Crystal, System, Theory, Remark, Ground-state Si partial charge from intrinsic atomic orbitals [e]
SiO2 on Si(111), Si atom (bonded to 4 Si at 2.38 to 2.48 Å; 1.4 Å from the defect's centre; 0.4 Å into the Si from the interface) at an O vacancy (charge 0; 1.0 Å into the amorphous SiO2 from the interface) in a stack, hybrid DFT (HSE06), one small model of the interface, -0.08